When NdHO in #129 is calculated with DFT-r2SCAN, the electron density of states mass is 0.52 m_e, the effective density of conduction states at 300 K is 9.4e+18 per cm³, the distance to the next conduction band is 0.38 eV, the hole mass is 0.66 m_e, the hole density of states mass is 0.65 m_e and the effective density of valence states at 300 K is 1.3e+19 per cm³.
We ran r2SCAN+U on BaMnO$_2$Cl in #63 and found that its electron density of states mass is 6.1 m_e, its effective density of conduction states at 300 K is 3.7e+20 per cm³, its distance to the next conduction band of its spin is 0.46 eV, its hole mass is 4.6 m_e, its hole density of states mass is 7.8 m_e and its effective density of valence states at 300 K is 5.4e+20 per cm³.
We ran r2SCAN+rVV10 on chalcopyrite In$_{0.5}$Al$_{0.5}$As and found that its electron density of states mass is 0.088 m_e, its effective density of conduction states at 300 K is 6.6e+17 per cm³, its distance to the next conduction band is 0.37 eV, its hole mass is 0.48 m_e, its hole density of states mass is 1.1 m_e and its effective density of valence states at 300 K is 3e+19 per cm³.
We ran DFT-r2SCAN on K2AgPu3O12 in C2/m and found that its electron density of states mass is 3.1 m_e, its effective density of conduction states at 300 K is 1.4e+20 per cm³, its distance to the next conduction band of its spin is 0.09 eV, its hole mass is 6.4 m_e, its hole density of states mass is 7.0 m_e and its effective density of valence states at 300 K is 4.6e+20 per cm³.
We ran DFT-r2SCAN on MnGa$_2$Se$_3$S in #1 and found that its electron density of states mass is 0.58 m_e, its effective density of conduction states at 300 K is 1.1e+19 per cm³, its distance to the next conduction band of its spin is 0.09 eV, its hole mass is 1.6 m_e, its hole density of states mass is 2.5 m_e and its effective density of valence states at 300 K is 9.8e+19 per cm³.
When ordered Rb$_{0.5}$Li$_{1.5}$S in #12 is calculated with DFT-r2SCAN, the electron density of states mass is 0.40 m_e, the effective density of conduction states at 300 K is 6.3e+18 per cm³, the distance to the next conduction band is 0.94 eV, the hole mass is 2.0 m_e, the hole density of states mass is 6.6 m_e and the effective density of valence states at 300 K is 4.2e+20 per cm³.
When BiNb$_3$(PO$_4$)$_6$ in #146 is calculated with DFT-r2SCAN, the electron density of states mass is 8.9 m_e, the effective density of conduction states at 300 K is 6.7e+20 per cm³, the distance to the next conduction band is 0.00 eV, the hole mass is 20 m_e, the hole density of states mass is 14 m_e and the effective density of valence states at 300 K is 1.3e+21 per cm³.
When K$_2$LiInP$_2$ in #72 is calculated with r2SCAN+rVV10, the electron density of states mass is 0.44 m_e, the effective density of conduction states at 300 K is 7.3e+18 per cm³, the distance to the next conduction band is 0.04 eV, the hole mass is 0.96 m_e, the hole density of states mass is 1.5 m_e and the effective density of valence states at 300 K is 4.6e+19 per cm³.
When RbK2PdF6 in P21/c is calculated with DFT-r2SCAN, the electron density of states mass is 8.8 m_e, the effective density of conduction states at 300 K is 6.5e+20 per cm³, the distance to the next conduction band of its spin is 0.00 eV, the distance to the conduction bottom of the other spin is 0.54 eV, the hole mass is 14 m_e and the hole density of states mass is 14 m_e.
When C$_2$H$_4$N$_8$O$_2$Zn in #15 is calculated with r2SCAN+rVV10, the electron density of states mass is 6.7 m_e, the effective density of conduction states at 300 K is 4.3e+20 per cm³, the distance to the next conduction band is 0.06 eV, the hole mass is 20 m_e, the hole density of states mass is 19 m_e and the effective density of valence states at 300 K is 2.1e+21 per cm³.
When Co2IO6 in P2/m is calculated with r2SCAN+U, the electron density of states mass is 8.7 m_e, the effective density of conduction states at 300 K is 6.5e+20 per cm³, the distance to the next conduction band of its spin is 0.31 eV, the hole mass is 16 m_e, the hole density of states mass is 22 m_e and the effective density of valence states at 300 K is 2.5e+21 per cm³.
We ran DFT-r2SCAN on Na$_2$Tl(CO$_3$)(PO$_4$) in #11 and found that its electron density of states mass is 0.79 m_e, its effective density of conduction states at 300 K is 1.8e+19 per cm³, its distance to the next conduction band is 0.61 eV, its hole mass is 28 m_e, its hole density of states mass is 24 m_e and its effective density of valence states at 300 K is 2.9e+21 per cm³.
When CaTaF$_7$ in #11 is calculated with DFT-r2SCAN, the electron density of states mass is 16 m_e, the effective density of conduction states at 300 K is 1.6e+21 per cm³, the distance to the next conduction band is 0.00 eV, the hole mass is 5.0 m_e, the hole density of states mass is 5.8 m_e and the effective density of valence states at 300 K is 3.5e+20 per cm³.
When ordered Mg$_{0.2}$Cd$_{0.8}$Te in #119 is calculated with r2SCAN+rVV10, the electron density of states mass is 0.12 m_e, the effective density of conduction states at 300 K is 1e+18 per cm³, the distance to the next conduction band is 1.26 eV, the hole mass is 0.69 m_e, the hole density of states mass is 1.6 m_e and the effective density of valence states at 300 K is 5.1e+19 per cm³.
We ran DFT-r2SCAN on InGeSbO$_6$ in #102 and found that its electron density of states mass is 0.23 m_e, its effective density of conduction states at 300 K is 2.7e+18 per cm³, its distance to the next conduction band is 2.49 eV, its hole mass is 1.7 m_e, its hole density of states mass is 1.6 m_e and its effective density of valence states at 300 K is 5.2e+19 per cm³.
We ran DFT-r2SCAN on NaAcNbN$_3$ in #15 and found that its electron density of states mass is 0.61 m_e, its effective density of conduction states at 300 K is 1.2e+19 per cm³, its distance to the next conduction band is 0.97 eV, its hole mass is 1.1 m_e, its hole density of states mass is 1.4 m_e and its effective density of valence states at 300 K is 4.3e+19 per cm³.
We ran r2SCAN+rVV10 on Ag5PtCl12 in P-1 and found that its electron density of states mass is 7.7 m_e, its effective density of conduction states at 300 K is 5.4e+20 per cm³, its distance to the next conduction band of its spin is 0.00 eV, its distance to the conduction bottom of the other spin is 1.49 eV, its hole mass is 2.5 m_e and its hole density of states mass is 3.2 m_e.
When In$_7$RhGeO$_8$ in #216 is calculated with DFT-r2SCAN, the electron density of states mass is 0.18 m_e, the effective density of conduction states at 300 K is 1.9e+18 per cm³, the distance to the next conduction band is 2.49 eV, the hole mass is 4.8 m_e, the hole density of states mass is 25 m_e and the effective density of valence states at 300 K is 3.2e+21 per cm³.
When Sr$_2$PbZrO$_6$ in #14 is calculated with DFT-r2SCAN, the electron density of states mass is 0.54 m_e, the effective density of conduction states at 300 K is 1e+19 per cm³, the distance to the next conduction band is 0.00 eV, the hole mass is 2.9 m_e, the hole density of states mass is 8.2 m_e and the effective density of valence states at 300 K is 5.9e+20 per cm³.
We ran r2SCAN+U on BiFeO4 in I41/a and found that its electron density of states mass is 0.19 m_e, its effective density of conduction states at 300 K is 2e+18 per cm³, its distance to the next conduction band of its spin is 1.56 eV, its hole mass is 5.6 m_e, its hole density of states mass is 12 m_e and its effective density of valence states at 300 K is 1.1e+21 per cm³.
We ran r2SCAN+rVV10 on Rb$_2$LaBiSe$_4$ in #10 and found that its electron density of states mass is 0.59 m_e, its effective density of conduction states at 300 K is 1.1e+19 per cm³, its distance to the next conduction band is 0.82 eV, its hole mass is 1.0 m_e, its hole density of states mass is 1.8 m_e and its effective density of valence states at 300 K is 6.2e+19 per cm³.
When KLi$_2$PS$_4$ in #121 is calculated with DFT-r2SCAN, the electron density of states mass is 0.63 m_e, the effective density of conduction states at 300 K is 1.2e+19 per cm³, the distance to the next conduction band is 1.62 eV, the hole mass is 2.1 m_e, the hole density of states mass is 4.0 m_e and the effective density of valence states at 300 K is 2e+20 per cm³.
We ran DFT-r2SCAN on Li$_4$CeY$_3$S$_8$ in #166 and found that its electron density of states mass is 0.68 m_e, its effective density of conduction states at 300 K is 1.4e+19 per cm³, its distance to the next conduction band of its spin is 0.00 eV, its distance to the conduction bottom of the other spin is 0.05 eV, its hole density of states mass is 18 m_e and its effective density of valence states at 300 K is 2e+21 per cm³.
We ran r2SCAN+U on NaMgMnCl$_6$ in #15 and found that its electron density of states mass is 11 m_e, its effective density of conduction states at 300 K is 8.6e+20 per cm³, its distance to the next conduction band of its spin is 0.00 eV, its distance to the conduction bottom of the other spin is 2.65 eV, its hole mass is 11 m_e and its hole density of states mass is 6.3 m_e.
When C$_{11}$H$_{15}$N$_3$O$_3$ in #2 is calculated with r2SCAN+rVV10, the electron density of states mass is 4.5 m_e, the effective density of conduction states at 300 K is 2.4e+20 per cm³, the distance to the next conduction band is 0.26 eV, the hole mass is 14 m_e, the hole density of states mass is 12 m_e and the effective density of valence states at 300 K is 9.8e+20 per cm³.
We ran r2SCAN+U on SrNiPdO$_4$ in #74 and found that its electron density of states mass is 0.62 m_e, its effective density of conduction states at 300 K is 1.2e+19 per cm³, its distance to the next conduction band of its spin is 0.34 eV, its distance to the conduction bottom of the other spin is 0.05 eV, its hole mass is 1.5 m_e and its hole density of states mass is 1.2 m_e.
When K$_4$HCl$_3$ in #65 is calculated with r2SCAN+rVV10, the electron density of states mass is 1.5 m_e, the effective density of conduction states at 300 K is 4.5e+19 per cm³, the distance to the next conduction band is 0.63 eV, the hole mass is 7.3 m_e, the hole density of states mass is 11 m_e and the effective density of valence states at 300 K is 8.6e+20 per cm³.
We ran r2SCAN+U on SrMgNi(PO4)2 in P-1 and found that its electron density of states mass is 17 m_e, its effective density of conduction states at 300 K is 1.8e+21 per cm³, its distance to the next conduction band of its spin is 0.10 eV, its hole mass is 11 m_e, its hole density of states mass is 8.8 m_e and its effective density of valence states at 300 K is 6.6e+20 per cm³.
When K$_2$Nd$_2$IrO$_7$ in #167 is calculated with DFT-r2SCAN, the electron density of states mass is 5.8 m_e, the effective density of conduction states at 300 K is 3.5e+20 per cm³, the distance to the next conduction band of its spin is 0.00 eV, the hole mass is 12 m_e, the hole density of states mass is 16 m_e and the effective density of valence states at 300 K is 1.6e+21 per cm³.
When β-K2SO4-type Rb$_2$ZnBr$_4$ is calculated with r2SCAN+rVV10, the electron density of states mass is 0.37 m_e, the effective density of conduction states at 300 K is 5.6e+18 per cm³, the distance to the next conduction band is 0.69 eV, the hole mass is 1.2 m_e, the hole density of states mass is 2.6 m_e and the effective density of valence states at 300 K is 1e+20 per cm³.
When C$_9$H$_{16}$N$_2$O$_6$ in #9 is calculated with r2SCAN+rVV10, the electron density of states mass is 4.8 m_e, the effective density of conduction states at 300 K is 2.7e+20 per cm³, the distance to the next conduction band is 0.00 eV, the hole mass is 8.0 m_e, the hole density of states mass is 10 m_e and the effective density of valence states at 300 K is 8.5e+20 per cm³.
When Sr$_4$Hf$_3$SnO$_{12}$ in #2 is calculated with DFT-r2SCAN, the electron density of states mass is 0.48 m_e, the effective density of conduction states at 300 K is 8.3e+18 per cm³, the distance to the next conduction band is 0.03 eV, the hole mass is 4.1 m_e, the hole density of states mass is 7.0 m_e and the effective density of valence states at 300 K is 4.7e+20 per cm³.